First-principles data

1. free-standing (110) film of 14 cation layers cut from zinc blende (F-43m) ZnO, indexing cell: 4.5 × 4.5 × 4.5 Å, adsorbates: none: r2SCAN+rVV10 (remark: not checked against measurements) spacing between cation layers 7 and 8 (counted from the surface, mean of both faces) 1.604 Å